Computed values

An Ag-on-Mn substitution in WZn2MnO6 (R3) (1 of 4 replaced) was studied in r²SCAN (remark: not the ground state), where its lattice constant a equals 5.222 Å, its unit-cell parameter c equals 14.08 Å, its average bond length at the dopant site (6 nearest neighbors) equals 2.328 Å and its relative change in volume per atom equals 1.040 %.
Cu3Ca2O5 (Cmmm) was studied in r²SCAN, where its lattice constant a equals 3.849 Å, its lattice parameter b equals 19.09 Å and its unit-cell parameter c equals 3.192 Å.
A Zr-on-Ta substitution (next to 3 Mo and 11 Ta) in MoTa6 (R-3m) (1 of 24 replaced) was studied in r²SCAN, where its lattice constant a equals 4.664 Å, its unit-cell parameter c equals 19.84 Å, its average bond length at the dopant site (14 nearest neighbors) equals 3.065 Å and its relative change in volume per atom equals 0.770 %.
Within r²SCAN, Te substituting for S (site 5 of 8) in HgZn3S4 (Pm) (1 in 16) is found to have a lattice constant a of 6.808 Å, a lattice parameter b of 3.915 Å, a unit-cell parameter c of 12.95 Å, an average bond length at the dopant site (4 nearest neighbors) of 2.604 Å and a relative change in volume per atom of 2.537 %.